Crystal, Case, Functional, Remark, Result
HfO₂:Mg (3.12 cat%) in the monoclinic P21/c phase with compensating V_O on 1.56% of sites, "clamped to the polar phase's (001) plane at -1% biaxial strain, in its own lowest orientation, one quasi-random Hf31MgO63 cell", r2SCAN+rVV10, -, "monoclinic β angle 98.4 °; cell volume normalised by the number of cation sites 33.58 Å³; σin-plane, mean (+ tensile, − compressive) -5.4 GPa"
Al(N(CH₃)₂)(acac)* → Al(acac)* + N(CH₃)₂* on the Al/Co-terminated CoAl(110) surface, acac: acetylacetonate, harmonic transition-state theory on optB88-vdW//rev-vdW-DF2, the same calculation in rev-vdW-DF2 missed its lab check on barriers, "log10 of the forward rate constant in s⁻¹ at 200 °C 2.6; log10 of the forward rate constant in s⁻¹ at 300 °C 4.3; log10 of the forward rate constant in s⁻¹ at 400 °C 5.6; log10 of the reverse rate constant in s⁻¹ at 300 °C, per site at unit coverages 8.7"